First-principles data

| Formula | Space group | Method | Remark | Magnetic moment [μB per atom] |
|---|---|---|---|---|
| Tl2Cu2HfTe4 | P42/mcm | r2SCAN+rVV10 | - | 0.00 |
| InAlAs2 | R3m | optB86b-vdW | - | 0.00 |
| LiSiON | Pnma | r2SCAN | - | 0.00 |
| HPdSr | P4/mmm | r2SCAN | - | 0.00 |
| HLi2O4P | Pmn21 | PBEsol | - | 0.00 |
| HfHgSe4Tl2 | C2/c | r2SCAN | - | 0.00 |
| NaCaSb | F-43m | r2SCAN | - | 0.00 |
| Hf3AlN | Cmcm | r2SCAN+rVV10 | - | 0.00 |
| CuAl2AsSe2 | I-4m2 | HSE06 | - | 0.00 |
| Ca2N | P-3m1 | r2SCAN+rVV10 | - | 0.00 |
| NaLaPd4 | F-43m | r2SCAN | - | 0.00 |
| AlBaSn | P-6m2 | r2SCAN+rVV10 | - | 0.00 |
| CdZr(AsO4)2 | I-4m2 | HSE06 | - | 0.00 |
| As2Cs2O6Zr | P-3m1 | r2SCAN | - | 0.00 |
| Ca2P2S6 | P21/c | r2SCAN | - | 0.00 |
| CrMgMoO4 | P4122 | r2SCAN+U | the magnetic order is undecided | 0.21 |